Simulation summary

At the hybrid DFT (HSE06) level, CsBrF2 in #194 shows a theoretical energy gap of 4.91 eV.